{"formula": "RhPdGa", "sg": "I4mm, no. 107", "case": "substitutional gold impurity at the palladium site (Au_{Pd}), 1-in-9 replacement", "xc": "r2SCAN", "substitution energy [eV]": 0.51}
{"formula": "NiCu3Ru5", "sg": "Imm2, no. 44", "xc": "vdW-DF3-opt1", "density of states within about 0.4 eV of the Fermi level [states/eV per atom]": 0.968}
{"formula": "La2Cu4ZnSi3", "sg": "C222, no. 21", "case": "substitutional aluminum impurity at the silicon site (Al_{Si}) (4-fold site), 1-in-9 replacement", "xc": "PBEsol", "density of states within about 0.4 eV of the Fermi level [states/eV per atom]": 0.444}
{"formula": "LaGe2NbO8", "sg": "I-4, no. 82", "case": "neutral germanium monovacancy (V_{Ge}) (site 2 of 2), 60-atom supercell, elemental reference states", "xc": "r2SCAN", "formation energy [eV]": 8.45}
{"formula": "NbW8", "sg": "I4/mmm", "case": "(100) surface, 14.3 Å film", "xc": "HSE06", "work function [eV]": 4.34}
{"formula": "BaZn2AlSn", "sg": "I4mm, no. 107", "case": "substitutional indium impurity at the aluminum site (In_{Al}), 1-in-5 replacement", "xc": "vdW-DF3-opt1", "remark": "doubtful: it includes the strain energy of another functional's geometry", "substitution energy [eV]": -0.12}
{"formula": "iodine monochloride", "sg": "Cm, no. 8", "case": "neutral iodine monovacancy (V_{I}) (next to 1 Cl and 1 I), calculated in a cell of 32 atoms", "xc": "r2SCAN+D4", "calculated widest gap near the Fermi level [eV]": 2.013, "calculated gap between filled and empty levels [eV]": 0.000}
{"formula": "RuCu5", "sg": "C2/m", "case": "(100) surface, 11.5 Å film", "xc": "PBEsol", "surface energy [J/m²]": 1.90}